Within r²SCAN+rVV10, NaFr2SbCl6 (Fm-3m, no. 225) is found to have an electric field gradient Vzz at Fr of 0.00 ×10²¹ V/m², an electric field gradient Vzz at Na of 0.00 ×10²¹ V/m², an electric field gradient Vzz at Sb of 0.00 ×10²¹ V/m², an electric field gradient Vzz at Cl of 10.3 ×10²¹ V/m², an asymmetry parameter η of the Cl EFG tensor of 0.00 and an absolute value of the nuclear quadrupole coupling constant of chlorine of 20.3 MHz.